Calculated properties

Calculations on the gas-phase reaction Ru(CO)4(thf) → Ru(CO)3(thf) + CO (thf: tetrahydrofuran) with a collision-limit estimate on r²SCAN-D4//PBE0-D3(BJ) (remark: not checked against measurements) yield a log10(k∞,max/s⁻¹) at 200 °C of 4.4, a log10(k∞,max/s⁻¹) at 300 °C of 6.7 and a log10(k∞,max/s⁻¹) at 400 °C of 8.4.
Calculations on polar orthorhombic (Pca21) ZrO2 with Sr on 3.12% of the cation sites and compensating vacancies on 1.56% of the O sites ((111) film at +1% biaxial strain, one quasi-random Zr31SrO63 cell, uniform polarization reversal with the polar and spacer layers swapping roles) with PBEsol (remark: not checked against measurements) yield a polarization reversal barrier of 39.2 meV per formula unit, an E_reversed − E_initial (dopants fixed in place) of 16.3 meV per formula unit and a spontaneous polarization Ps (half the switched charge along c) of 47.6 μC cm⁻².
With r²SCAN+rVV10, we obtain for Pt/1H-WSe2 free-standing monolayer with two adjacent top-face Se monovacancies (one Pt atom) (at the saddle point for penetration through the sheet) (remark: the path crosses beside the opening) a ΔE_def(sheet) of 4.51 eV.
Calculations on hydrogen trapped by the titanium vacancy in titanium trialuminide (TiAl3) [#139] (hydrogen with 1 Ti and 3 Al in its coordination shell) with r²SCAN+rVV10 on rescaled r²SCAN geometries (remark: not checked against measurements; a site further from the vacancy may bind it more) yield an interstitial H–vacancy binding energy without zero-point correction (positive = attractive) of -0.08 eV and a zero-point-corrected vacancy binding energy E_bind of interstitial H (ZPE from r2SCAN, positive when binding is favorable) of -0.07 eV.